Simulation summary

gaseous AuMe2(PMe3)⁺, singlet, cation of: dimethyl(trimethylphosphine)gold / ωB97X-D3(BJ) / Hirshfeld partial charge on gold 0.47 e / least positive Hirshfeld charge on one methyl ligand -0.03 e / most positive Hirshfeld partial charge among the CH3 ligands 0.11 e / Hirshfeld charge on the trimethylphosphine ligand 0.46 e
gaseous Au(CNMe)⁺, singlet, cation of: (methyl isocyanide)gold / ωB97X-D3(BJ) / Hirshfeld partial charge on gold 0.60 e / Hirshfeld charge on the methyl isocyanide ligand 0.40 e
gaseous Au(N2)⁻, singlet, anion of: (dinitrogen)gold / ωB97X-D3(BJ) / Hirshfeld partial charge on gold -0.95 e / Hirshfeld charge on the dinitrogen ligand -0.05 e
gaseous AuMe3, name: trimethylgold / ωB97X-D3(BJ) / Hirshfeld partial charge on gold 0.48 e / least positive Hirshfeld charge on one methyl ligand -0.26 e / most positive Hirshfeld partial charge among the CH3 ligands 0.04 e
gaseous Au(PF3)⁻, singlet, anion of: (trifluorophosphine)gold / ωB97X-D3(BJ) / Hirshfeld partial charge on gold -0.57 e / q_Hirshfeld(PF3) -0.43 e
gaseous AuMe(PH3)⁺, doublet, cation of: methyl(phosphine)gold / ωB97X-D3(BJ) / Hirshfeld partial charge on gold 0.38 e / Hirshfeld partial charge on the methyl (Me) ligand 0.20 e / q_Hirshfeld(PH3) 0.42 e / Au Hirshfeld spin population 0.31 / Hirshfeld spin population on the methyl ligand 0.65 / spin population on the PH3 fragment from Hirshfeld analysis 0.05
gaseous AuF, name: gold monofluoride / ωB97X-D3(BJ) / Hirshfeld partial charge on gold 0.36 e / Hirshfeld partial charge on fluorine -0.36 e
gaseous AuF2⁺, triplet, cation of: gold difluoride / ωB97X-D3(BJ) / Hirshfeld partial charge on gold 1.18 e / Hirshfeld charge per F atom -0.09 e / Au Hirshfeld spin population 1.25 / unpaired spin population on each fluorine from Hirshfeld analysis 0.38
gaseous AuBr2⁺, singlet, rearranged, cation of: gold dibromide / ωB97X-D3(BJ) (remark: a ground state's spin is unsure; the ion may have a lower form) / Hirshfeld partial charge on gold 0.58 e / least positive bromine partial atomic charge (Hirshfeld) 0.18 e / highest net charge on an individual bromine atom from Hirshfeld population analysis 0.25 e
gaseous Au(PH3), name: (phosphine)gold / ωB97X-D3(BJ) / Hirshfeld partial charge on gold -0.17 e / q_Hirshfeld(PH3) 0.17 e / Au Hirshfeld spin population 0.83 / spin population on the PH3 fragment from Hirshfeld analysis 0.17
gaseous Au(PH3)⁺, singlet, cation of: (phosphine)gold / ωB97X-D3(BJ) / Hirshfeld partial charge on gold 0.49 e / q_Hirshfeld(PH3) 0.51 e